Calculated properties

We ran r²SCAN+rVV10 on the reaction O-Si(NCO)3* + NH3 → O-Si(NCO)2(NH2)* + HNCO (co-reactant's ligand exchange; following O-H* + Si(NCO)4 → O-Si(NCO)3* + HNCO; the grafted Si is bonded to one O of the surface) on α-cristobalite SiO2(101) with 4.9 single silanols per nm² (1.63 nm² cell) (remark: the reference surface relaxed to a lower form) and found that its zero-point correction to the adsorption energy before reaction is 0.17 eV.